rev-vdW-DF2 gives MgZr2Br6 (P-3m1) a formation energy of -1.40 eV per atom. r2SCAN+rVV10 gives AsCl7 (P21/m) a calculated least direct gap of 1.70 eV. r2SCAN+U+rVV10 predicts that Rb2MnCl4 (I4/mmm) has a density of 3.02 g/cm³ and an energy above competing phases of -3 meV/atom. In the lab, it shows a density of 2.96 g/cm³ (K2NiF4 type, pycnometry). DFT-PBE gives AgCd2GaS4 (Pmn21) a formation energy of -0.59 eV per atom.